First-principles data

Crystal, Theory, Remark, Result
GeTeSe glass (atomic ratio Ge:Te:Se = 16:34:50), r2SCAN with HSE06's shift, "a learned potential made the glass; this method failed a lab check: Tauc gap, between like materials", calculated Tauc gap 1.01 eV
"Zr–La–O–N glass (30.9 at.% Zr, 5.5 at.% La, 50.9 at.% O and 12.7 at.% N)", r2SCAN with HSE06's shift, a learned potential made the glass, calculated Tauc gap 3.68 eV; refractive index at 633 nm 2.313
"Sn–Ge–W–Si–O glass (15.6 at.% Sn, 7.8 at.% Ge, 6.2 at.% W, 1.6 at.% Si and 68.8 at.% O)", r2SCAN with HSE06's shift, a learned potential made the glass, calculated Tauc gap 3.55 eV; refractive index at 633 nm 1.921
"Ta–Al–La–O glass (12.9 at.% Ta, 12.2 at.% Al, 9.8 at.% La and 65.2 at.% O)", DFT (r2SCAN), a learned potential made the glass, formation energy -3.262 eV/atom
"SiC:H glass (15 at.% Si, 35 at.% C and 50 at.% H, ρ = 1.864 g/cm³)", r2SCAN+rVV10, a learned potential made the glass, Young's modulus 86.7 GPa; mean bond length 1.815 Å; formation energy -0.0451 eV/atom; pressure 3.2 GPa
GeTe glass (atomic ratio Ge:Te = 15:85), r2SCAN+D3, a learned potential made the glass, calculated gap without tail states 0.90 eV
"Si–K–Al–B–O glass (22.8 at.% Si, 8.1 at.% K, 3.9 at.% Al, 3.9 at.% B and 61.3 at.% O)", r2SCAN+rVV10, a learned potential made the glass, mean bond length 2.052 Å; formation energy -2.88 eV/atom
"Bi–Nb–Ti–Hf–O glass (10.4 at.% Bi, 10 at.% Nb, 9.3 at.% Ti, 3.7 at.% Hf and 66.6 at.% O)", r2SCAN with HSE06's shift, a learned potential made the glass, calculated Tauc gap 3.80 eV; refractive index at 633 nm 2.325
"Si–Ca–Al–O–N glass (21.9 at.% Si, 18.4 at.% Ca, 3.5 at.% Al, 33.7 at.% O and 22.5 at.% N)", DFT (r2SCAN), a learned potential made the glass, static dielectric constant 10.2
amorphous La43Ti38Ba19 oxide, DFT (r2SCAN), a learned potential made the glass, static dielectric constant 20.8
GeAsSe glass (atomic ratio Ge:As:Se = 5:27:68), DFT (r2SCAN), a learned potential made the glass, static dielectric constant 9.18
"Hf–Lu–Si–O–N glass (20.5 at.% Hf, 16 at.% Lu, 4.5 at.% Si, 29.5 at.% O and 29.5 at.% N)", r2SCAN with HSE06's shift, a learned potential made the glass, calculated Tauc gap 3.47 eV; refractive index at 633 nm 2.318
amorphous Al51Ge49 oxide, r2SCAN+rVV10, a learned potential made the glass, density 3.779 g/cm³; Young's modulus 98.2 GPa; mean coordination of the cations 4.53; mean bond length 1.803 Å; formation energy -2.39 eV/atom
amorphous B40Mo34W16Si10, DFT (r2SCAN), a learned potential made the glass, density 9.811 g/cm³; mean bond length 2.532 Å; formation energy -0.0630 eV/atom
amorphous Si59B41 oxynitride with 6% N, r2SCAN+rVV10, a learned potential made the glass, density 2.123 g/cm³; Young's modulus 53.7 GPa; mean coordination of the cations 3.58; mean bond length 1.541 Å; formation energy -2.68 eV/atom
amorphous Co69Nb17Si14, DFT (r2SCAN), a learned potential made the glass, density 8.326 g/cm³; mean coordination 12.3; mean bond length 2.581 Å; formation energy -0.0796 eV/atom
GeAsSbTe glass (atomic ratio Ge:As:Sb:Te = 46:5:19:30), r2SCAN with HSE06's shift, a learned potential made the glass, refractive index at 1550 nm 4.995
"Si–Al–O–N glass (29.9 at.% Si, 12.2 at.% Al, 17.4 at.% O and 40.5 at.% N)", DFT (r2SCAN), a learned potential made the glass, static dielectric constant 8.01
glassy FeMoP (atomic ratio Fe:Mo:P = 68:10:22), DFT (r2SCAN), a learned potential made the glass, density 7.383 g/cm³; mean coordination 12.1; mean bond length 2.591 Å; formation energy -0.0922 eV/atom
amorphous In20As12Te68, r2SCAN with HSE06's shift, a learned potential made the glass, refractive index at 1550 nm 4.104
glassy WIrPt (atomic ratio W:Ir:Pt = 55:40:5), DFT (r2SCAN), a learned potential made the glass, density 19.81 g/cm³; mean coordination 12.0; mean bond length 2.795 Å; formation energy 0.0761 eV/atom
"Ta–Bi–Ti–Nb–O glass (15.9 at.% Ta, 9.6 at.% Bi, 3.8 at.% Ti, 2.5 at.% Nb and 68.2 at.% O)", r2SCAN+rVV10, a learned potential made the glass, density 7.373 g/cm³; Young's modulus 69.2 GPa; mean coordination of the cations 5.74; mean bond length 2.076 Å; formation energy -2.65 eV/atom
"La–Zr–O glass (28.1 at.% La, 9.9 at.% Zr and 62 at.% O)", r2SCAN+rVV10, a learned potential made the glass, density 6.035 g/cm³; Young's modulus 87.2 GPa; mean coordination of the cations 6.49; mean bond length 2.387 Å; formation energy -3.70 eV/atom
glassy FeNiBP (atomic ratio Fe:Ni:B:P = 48:26:10:16), DFT (r2SCAN), a learned potential made the glass, density 7.300 g/cm³; mean coordination 11.8; mean bond length 2.475 Å; formation energy -0.146 eV/atom